- bare rutile SnO2(110), surface Sn atom (bonded to 5 O, and to O of the adsorbate; 1.5 Å below the adsorbate-free surface's top heavy atom; one of 2 alike) beside reacted acetic acid (split into C2H3O2 (on Sn) and H (on O)), coverage 0.78 per nm²: HSE06 ΔSCF on r2SCAN+rVV10 geometries (remark: its lab check passed, but had no case like this; other products may be lower) ΔEB(Sn 3d5/2) relative to the substrate line 0.32 eV
- amorphous InGaZnO₄ with a surface OH density of 6.9 nm⁻², Sn atom (in C4H12N2Sn; bonded to 2 N, and to 2 O of the surface) of the adsorbed product of the step O-H* + O-Sn(NMe2)3* → (O)2Sn(NMe2)2* + HNMe2 (earlier: Sn(NMe2)4 binds at O-H and loses NMe2 as HNMe2), θ = 0.86 nm⁻²: HSE06 ΔSCF on r2SCAN+rVV10 geometries (remark: not checked against measurements; one small patch, and a learned potential made the glass; the surface is metastable, as it has a lower form; the product may have lower forms) ΔBE of Sn 3d5/2 vs. 4-fold N-coordinated Sn in gas-phase Sn(N(CH3)2)4 -0.52 eV